compound; space group; case; theory; remark; result
LaYCu2Si2; #164; -; DFT (PBEsol); -; mean atomic volume 19.3 A^3/atom
Sc2Se2Te; #71; at 4 GPa; PBEsol+SOC; doubtful: the gap is so narrow that the bands may be crossed or inverted; theoretical smallest direct gap 0.843 eV
Al3P2Sb; #44; -; HSE03; -; theoretical smallest direct gap 1.132 eV
Rb2BaSnI6; R3; -; rev-vdW-DF2; -; theoretical VBM–CBM gap 2.91 eV
Mg6TaNbN6; #38; -; DFT (PBEsol); -; "maximum zone-centre phonon frequency ω_max of the modelled cell 844.2 1/cm; energy of mixing ΔE_mix (reference states: Mg3TaN3 and Mg3NbN3, both in space group Cmcm) 0.046 meV/atom"
Al2Te5; #87; -; PBE0-1/3; -; theoretical VBM–CBM gap 2.86 eV
Ge4SSe2Te; P4mm; -; DFT (PBEsol); -; "ρ 5.623 g cm⁻³; average nearest-neighbor distance 2.601 angstrom; unit-cell parameter a 3.974 angstrom; c-axis lattice parameter 11.37 angstrom; Ge-site bond distance averaged over the first neighbor shell 2.807 angstrom"
YPt3Ge; #99; -; AM05; -; N(E) within ~0.2 eV of EF 0.418 states/eV per atom
TaRuN2; #25; -; HSE06 hybrid DFT; -; mean atomic volume 11.1 A^3/atom
HfZrSn2Se4Te4; C2/m; -; HISS; -; N(E) within ~0.4 eV of EF 0.107 states/eV per atom
Rb4CdP2; #166; -; DFT (PBEsol); -; mean atomic volume 39.1 A^3/atom
BaSbO3; #148; -; r2SCAN meta-GGA; -; E_form -2.20 eV atom⁻¹